Computed values

r²SCAN run on HfTaW14 (Cmmm) finished: average net Bader charge per Hf atom = 1.27 e, average net Bader charge per Ta atom = 0.74 e, average net Bader charge per W atom = -0.14 e
r2SCAN+rVV10 run on Tl2PuSnS4 (P2/m) finished: cell volume per atom = 26.3 A^3/atom
r²SCAN run on La2Rh4PtSn3 (P-4m2) finished: minimum Rh–Sn interatomic distance = 2.59 angstrom, minimum Rh–Pt interatomic distance = 2.70 angstrom, minimum La–Rh interatomic distance = 3.24 angstrom
r²SCAN run on Hf5VSb2 (I4/mcm) finished: R at λ = 450 nm = 48 %, R at λ = 550 nm = 50 %, R at λ = 633 nm = 54 %, R at λ = 650 nm = 54 %